Calculated properties

Q: What does r2SCAN give for SrAu2In5 (space group Immm, no. 71)?
A: The nearest neighbours (Au–In) is 2.74 Å and the nearest neighbours (Sr–Au) is 3.41 Å.

Q: What does r²SCAN+rVV10 give for C26H22N2O10S2 (space group P-1, no. 2)?
A: The nearest neighbours (H–O) is 0.99 Å, the nearest neighbours (H–N) is 1.04 Å, the nearest neighbours (C–H) is 1.08 Å, the nearest neighbours (C–O) is 1.22 Å, the nearest neighbours (C–C) is 1.35 Å and the nearest neighbours (O–S) is 1.46 Å.